First-principles data

Compound; Space group; System; Method; Remark; a_iso(²⁷Al) [MHz]; ²⁷Al anisotropic hyperfine constant b (A∥ = a + 2b) [MHz]
wurtzite aluminium nitride; -; interstitial nitrogen adjacent to a germanium substitutional on aluminum, charge -1, spin 1/2, about Cs symmetry, nucleus: Al with 4 N at 1.87 to 1.89 Å, 3.21 Å from the atom with the most spin, mean of 2 alike; DFT-HSE06; "this charge is never the stable one; the isotropic part lacks core polarization"; 8.21; 1.34
θ-Al2O3; C2/m; Hf on Al's site next to N on O's site, charge -1, spin 1/2, on the Al site with 6 O at a mean 1.93 Å and the O site with 4 Al at a mean 1.93 Å, about Cs symmetry, nucleus: Al with 6 O at 1.80 to 1.97 Å, 3.06 Å from the atom with the most spin, mean of 2 alike; PBEsol on HSE06 geometries; the isotropic part lacks core polarization; 77.3; 1.55